Calculations on Ag_Ga in ordered Ga₀.₂₅Al₀.₇₅P (No. 215) (an ordered alloy) with r2SCAN (remark: this charge state isn't settled) yield a closest silver–phosphorus distance, charge state +1 of 2.49 angstrom, a Δr(Ag) from the lattice site, q = +1 of 0.01 angstrom, a closest silver–phosphorus distance, charge state 0 of 2.45 angstrom and a Δr(Ag) from the lattice site, q = 0 of 0.07 angstrom.